First-principles data

| crystal | space group | system | method | lowest zone-centre optic mode frequency (negative when imaginary) [cm⁻¹] |
|---|---|---|---|---|
| Au5 Ti1 | No. 189 | - | PET-OMat-S (machine-learned potential) | 53.08 |
| A15 Mo3Sn | Pm-3n | +1.6% biaxial strain in the (110) plane, other dimensions held | GGA-PBEsol | 95.52 |
| As1 In4 P3 | No. 221 | [110] axis strained uniaxially by +1% | HSE06 | 44.23 |
| gold monocyanide (AuCN) | No. 160 | - | rVV10 | 227.6 |